Computed values

We ran DFT (PBEsol) on SrTiO<sub>3</sub> (Pm-3m, No. 221) (cubic perovskite-type, shear loading on the (110)[001] system, other σ<sub>ij</sub> = 0) (remark: in r2SCAN the structure is unstable, or nearly so, even before it's strained) and found that its true shear stress τ at γ = 42% is 38.3 GPa, its true shear stress τ at γ = 45.5% is 38.5 GPa, its true shear stress τ at γ = 49% is 37.8 GPa and its true shear stress τ at γ = 52.5% is 36.6 GPa. When an ordered alloy with B on 1 of 16 Si sites in Si (Fd-3m) (neutral Si15B cell of symmetry F-43m, in shear on (111) along [11-2], other stresses relaxed) is calculated with DFT (PBEsol), the true shear stress τ at γ = 35% is 6.52 GPa.